First-principles data

B4TeSe3S4 (space group P1) was studied in DFT-LDA, where its formation energy from the elements equals -0.2 eV/atom.
Within GGA-PBEsol, TiCo2NiSi2 (space group P21/m) is found to have a formation energy from the elements of -0.7 eV/atom.
MgBeSn2As4 (space group I-4, tetragonal) was studied in mBEEF, where its formation energy from the elements equals -0.3 eV/atom.
FeCoPd2Mn2Ni2 (space group P2/m, monoclinic) was studied in HSE (remark: doubtful: it includes the strain energy of another functional's geometry), where its formation energy from the elements equals 0.0 eV/atom.
V3Ru4Ni (space group I4/mmm, tetragonal) was studied in r²SCAN, where its formation energy from the elements equals -0.3 eV/atom.
Within PET-OMat-S (machine-learned potential), hexagonal Pd2Ge (space group P-62m, hexagonal) is found to have a formation energy from the elements of -0.5 eV/atom.
Within r²SCAN+SOC, ZrAgAl (space group P-62m) (remark: doubtful: it includes the strain energy of another functional's geometry) is found to have a formation energy from the elements of -0.3 eV/atom.
Nb4IrRhAl6 (space group P-3m1) was studied in HSE (remark: doubtful: it includes the strain energy of another functional's geometry), where its formation energy from the elements equals -0.7 eV/atom.
Within rVV10, Hf2Nb2Se3STe4 (space group P1) is found to have a formation energy from the elements of -0.8 eV/atom.
V7Si (space group I4/mmm, tetragonal) was studied in DFT-LDA (remark: doubtful: it includes the strain energy of another functional's geometry), where its formation energy from the elements equals -0.2 eV/atom.
Within MS-B86bl, a 2D slab of ReSeTe (space group P-1, triclinic) (1-layer slab) (remark: doubtful: it includes the strain energy of another functional's geometry) is found to have a formation energy from the elements of -0.2 eV/atom.
Within GGA-PBEsol, BaCaAu2 (space group Fm-3m, cubic) is found to have a formation energy from the elements of -0.6 eV/atom.
Within BEEF-vdW, Hf3NbCN2 (space group I4mm, tetragonal) (remark: doubtful: it includes the strain energy of another functional's geometry) is found to have a formation energy from the elements of -1.1 eV/atom.
BaMgAsF (space group P4/nmm, tetragonal) was studied in HSE, where its formation energy from the elements equals -2.2 eV/atom.
Hf2PdGe2 (space group P4/mbm, tetragonal) was studied in PET-MAD-S 1.6 (machine-learned potential), where its formation energy from the elements equals -0.7 eV/atom.
K4InBr4Cl (space group I4/m, tetragonal) was studied in GGA-PBEsol, where its formation energy from the elements equals -1.6 eV/atom.
Bi3SbV4O16 (space group P2, monoclinic) was studied in r²SCAN, where its formation energy from the elements equals -2.1 eV/atom.
Within DFT-LDA, Ag2Zn2InGaS6 (space group P1, triclinic) is found to have a formation energy from the elements of -0.6 eV/atom.
LaO2 (space group P-1, triclinic) was studied in r²SCAN, where its formation energy from the elements equals -3.0 eV/atom.
TaRhCu2Ni2 (space group Imm2, orthorhombic) was studied in r²SCAN, where its formation energy from the elements equals -0.2 eV/atom.
La2Pd6P (space group R-3m) was studied in OFR2 (remark: doubtful: it includes the strain energy of another functional's geometry), where its formation energy from the elements equals -0.9 eV/atom.
Within PET-MAD-S 1.6 (machine-learned potential), Zr2GaC (space group R-3m, rhombohedral) is found to have a formation energy from the elements of -0.9 eV/atom.
BaSn2O3 (space group Cmcm, orthorhombic) was studied in GGA-PBEsol, where its formation energy from the elements equals -1.9 eV/atom.
Within r²SCAN, Ti3Au3Zn3Al2Ga (space group P-1, triclinic) is found to have a formation energy from the elements of -0.4 eV/atom.
Hf8Ti4OsRu3 (space group I4/mmm, tetragonal) was studied in r²SCAN, where its formation energy from the elements equals -0.4 eV/atom.
Within WC, Ba2SrTiAl2O9 (space group P-3m1, trigonal) (remark: doubtful: it includes the strain energy of another functional's geometry) is found to have a formation energy from the elements of -3.0 eV/atom.
BiSb3S6 (space group P2_1/m, monoclinic) was studied in DFT-LDA, where its formation energy from the elements equals -0.3 eV/atom.
Cu3AgHg2Si2Se4Te4 (space group C2, monoclinic) was studied in GGA-PBEsol, where its formation energy from the elements equals -0.1 eV/atom.
AuAsO3 (space group C2/m) was studied in r²SCAN, where its formation energy from the elements equals -0.8 eV/atom.
Within HSE, PdPtGe (space group P3m1, trigonal) (remark: doubtful: it includes the strain energy of another functional's geometry) is found to have a formation energy from the elements of -0.6 eV/atom.
Within GGA-PBEsol, La3Bi2Te (space group Immm, orthorhombic) is found to have a formation energy from the elements of -1.3 eV/atom.
Within SCAN+rVV10, Al3BN2P2 (space group P3m1, trigonal) (remark: doubtful: it includes the strain energy of another functional's geometry) is found to have a formation energy from the elements of -0.8 eV/atom.